formula; space group; case; theory; avg. NN distance rNN [Å]; distance between the top and bottom atomic planes of the slab [Å]; minimum interatomic distance [Å]
AlMoSb; I4mm; (1 0 0) facet, film thickness 8.6 Å; r2SCAN meta-GGA; 2.737; 7.051; 2.631